Computed values

[DLPNO-CCSD(T)/CBS//B3LYP-D4 plus ωB97M-V/SMD solvation with no outer waters and a literature proton hydration energy] aqueous acid–base equilibrium [AsCl(OH)2] ⇌ H⁺ + [AsOCl(OH)]⁻ (remark: the same calculation in ωB97M-V/SMD missed its lab check; the method's mean absolute error on like measurements is 4.4 log units): pKa (25 °C) = 8.5
[HSE06] O vacancy with added 2 F near the interface of HfO2/SiO2 on Si0.75Ge0.25(001) strained to Si, in amorphous SiO2, 0.1 Å from interface 1, where SiO2 meets the top (001) surface of Si0.75Ge0.25 (remark: one site in one model): net spin magnetic moment in charge state 0 = 0.00 μ_B
[PBE0-D3(BJ)//ωB97X-D3(BJ)] gas-phase dissociative ionization e⁻ + Si(tBu)F2 → SiF2 + tBu⁺ + 2 e⁻ (remark: not checked against measurements): thermodynamic threshold energy at 0 K = 8.21 eV
[HSE06 ΔSCF on r2SCAN geometries] alpha-quartz SiO2 [P3221], As on Si's site next to Ge on Si's site, charge +1, atom: As with 4 O at 1.68 Å, part of the defect (remark: such values missed their lab check): As 3d core-level shift with respect to As_Si in the +1 charge state = -0.14 eV
[r2SCAN + defect scattering theory] Mo [Im-3m], Pd on Mo's site: dρ_0/dc (c → 0) = 6.81 μΩ cm per at.%
[B2GP-PLYP-D3(BJ)//ωB97X-D3(BJ)] the gas-phase dissociative ionization e⁻ + CoCl(NH2) → Co(NH2) + Cl⁺ + 2 e⁻ (remark: not checked against measurements; an electronic state is unsure): thermodynamic threshold energy at 0 K = 17.58 eV
[r²SCAN] Al on Zr's site in a stack of orthorhombic Hf0.5Zr0.5O2 between W(001) electrodes with 6.0 more O per nm², 3.1 Å from the electrode's outer plane at interface 1, in the orthorhombic Hf0.5Zr0.5O2, at a site bonded to 7 O, 7.5×10¹³ per cm² (remark: one site in one model; only its sign was checked against measurements): electron injection barrier shift (positive = EWF increase) = -0.05 eV
[RPBE on r2SCAN geometries] platinum (Pt) [Fm-3m], Re substituting for Pt at an intrinsic stacking fault (ISF) on (111) (remark: not checked against measurements): segregation energy at the site closest to the fault plane (negative = bound) = -0.037 eV
[LDA] perovskite CaTiO3 with 7 Hf for Ti in 8 formula units, one quasi-random cell, stress-free, space group P-1, pseudocubic axes a ≤ b ≤ c, single domain at 0 K and fixed strain (remark: not checked against measurements; r2SCAN+rVV10 overestimates undoped CaTiO3's permittivity): large-signal ε_r (E ∥ a, ±1 MV/cm) = 49.6, induced polarization P_ind (1 MV/cm, E ∥ a) = 4.31 μC cm⁻², energy storage density at 1 MV/cm along the a axis = 2.12 J/cm³
[a mean-field microkinetic model on RPBE//rev-vdW-DF2 (worse than guessing on published processes)] thermal ALD of Ru on Ru(0001) from Ru(Me-amd)2(CO)2, then O2, then H2, doses: 10 Pa for 2 s then 100 Pa for 10 s then 100 Pa for 10 s, with 5 s purges, Me-amd: N,N'-dimethylacetamidinate (remark: this model missed its lab check; the model has no sink for the precursor's carbon, so any that stays limits growth; no growth of Ru, with solid RuO2 favoured; that may be false, as this functional puts deposition too far uphill): net growth per cycle (GPC) of Ru at 100 °C = 0.00 atoms/nm²
[r2SCAN + T-matrix and Boltzmann transport] cubic indium(III) oxide, Y atom occupying an In lattice site (Y_In), In site with C2 symmetry, neutral charge state, defect concentration 1 × 10²⁰ cm⁻³ (remark: this method missed its lab check): suppression of the phonon thermal conductivity at room temperature = 1.3 %, additional thermal resistivity at room temperature = 0.96 m K/kW
[r2SCAN on r2SCAN+rVV10 geometries] amorphous Si3N4 with areal densities of 4.3 × 10¹⁴ NH2/cm² and 4.3 × 10¹⁴ NH/cm², Hf atom (in Cl3Hf; bonded to 3 Cl, and to 3 N of the surface) of the adsorbed product of the step N-H* + HfCl4 → N-HfCl3* + HCl, coverage 0.86 × 10¹⁴ cm⁻² (remark: one small patch, and a learned potential made the glass; the surface is metastable, as it has a lower form; the product may have lower forms; less sure, as electrons probably drifted into a level that the hole pulls down): net Bader charge of the core-ionized hafnium atom, core-hole charge included = 2.40 e, Bader electron gain ΔN of the adsorbate in response to core ionization (overestimates the transferred charge) = 0.47
[scalar-relativistic r2SCAN] isolated Ga⁰–Au⁰ atom pair, spin treatment: unrestricted, state: lowest found: expectation value of the total spin-squared operator S² at r = 0.35 Å = 2.02, expectation value of the total spin-squared operator S² at r = 0.4 Å = 2.02, expectation value of the total spin-squared operator S² at r = 0.45 Å = 2.02, expectation value of the total spin-squared operator S² at r = 0.5 Å = 2.01, expectation value of the total spin-squared operator S² at r = 0.6 Å = 2.01, expectation value of the total spin-squared operator S² at r = 0.7 Å = 2.01
[HSE06 on r2SCAN geometries] low-density a-InGaZnO4 model with ρ = 5.53 g·cm⁻³, O atom (bonded to 1 In and 2 Ga; to 1 In and 3 Ga without the defect; 3.28 Å from the defect) at interstitial H (charge -1; as a hydroxyl; nearest metals In at 2.5 Å, In at 2.7 Å, Ga at 2.9 Å, In at 3.0 Å and Ga at 3.0 Å) (remark: such values missed their lab check; a learned potential made the glass; it may ionize in a larger cell; metals trap two of the electrons, and in HSE06 such forms are almost never as stable as charge +1): ¹⁷O quadrupole coupling C_Q (eQV_zz/h) = 4.26 MHz
[rev-vdW-DF2] cubic boron phosphide: energy above this structure for a polymorph in space group P63mc = 0.013 eV per atom
[r²SCAN] transgranular (lattice) diffusion of O in fcc Al (remark: this method missed its lab check): Arrhenius activation energy for diffusion, including any point-defect formation term = 1.24 eV